- MoO2Cl2 adsorbed on Mo(110) precovered with 10.7 CO per nm², 1.12 nm² cell: r2SCAN+rVV10//rev-vdW-DF2 (remark: the same calculation in rev-vdW-DF2 missed its lab check on clean surfaces; it may split as it lands) adsorbate binding energy (negative = attractive) -1.94 eV, adsorption energy difference from the bare surface (positive if weaker) 3.63 eV
- CH3OH adsorbed on Ru(0001) precovered with 2.9 CH2CHCH2 per nm², 1.02 nm² cell: rev-vdW-DF2 (remark: this method missed its lab check on clean surfaces) adsorbate binding energy (negative = attractive) -0.56 eV
- Ir(MeCp)(chd) adsorbed on Ir(211) precovered with 1.6 (MeCp) per nm², 1.82 nm² cell, chd: 1,3-cyclohexadiene: optB88-vdW//rev-vdW-DF2 (remark: the same calculation in rev-vdW-DF2 missed its lab check on clean surfaces; an adsorbate's ring lies on the surface, and has nearly left its metal) adsorbate binding energy (negative = attractive) -2.95 eV